DFT (PBEsol) predicts that a H dopant on an O site in cubic In2SrO4 (Fd-3m) (1 of 16 replaced) has a substitution energy E_sub of 4.34 eV. r2SCAN meta-GGA predicts that the (001) surface of orthorhombic GaInCa3 (Cmcm) (5.3 Å thick layer) has an average DOS within approximately ±0.2 eV of the Fermi level of 0.521 states/eV per atom. r2SCAN meta-GGA predicts that the (11-20) surface of CrRh3 (P-6m2) (6.6 Å film) (remark: doubtful: the cells may be in different spin or electronic states, so their differences needn't come from the stated change) has a surface energy of 2.53 J/m². GFN1-xTB (tight binding) predicts that trigonal Ge11Si (P31m) has a theoretical HOMO-LUMO gap of 0.000 eV. MACE-MPA-0 (machine-learned potential) predicts that a neutral Sm vacancy defect in cubic TlSm (Pm-3m) (in the samarium-rich limit, using a cell of 32 atoms) has an E_form of 1.35 eV. HSE06 hybrid DFT gives the (11-20) surface of NaFeO6I (P312) (5.0 Å film) an IP of 8.09 eV. HISS predicts that the (100) surface of monoclinic AlCa2F8 (C2/m) (8.8 Å thick layer) (remark: doubtful: it includes the strain energy of another functional's geometry) has a surface energy of 0.60 J/m². DFT-LDA predicts that the (100) surface of orthorhombic Bi2O2S (Pnnm) (7.6 Å thick layer) has an electron affinity χ of 3.77 eV. BLYP gives the (010) surface of orthorhombic WSi2C3 (Imm2) (4.8 Å thick layer) a work function Φ of 5.04 eV. MACE-MPA-0 (machine-learned potential) gives orthorhombic AcLaBa2O4I2 (Amm2) a v_t (polycrystal) of 1.636 km s⁻¹ and a Θ_D (elastic) of 181.1 K. r²SCAN+D3(BJ) gives Mg3ZnO4 (Imm2) a ΔE_f of -2.62 eV atom⁻¹. DFT (PBEsol) predicts that F substituting for O in Y2Sc6O (Fm-3m) (1 in 4) (remark: doubtful) has a substitution energy E_sub of 1.13 eV.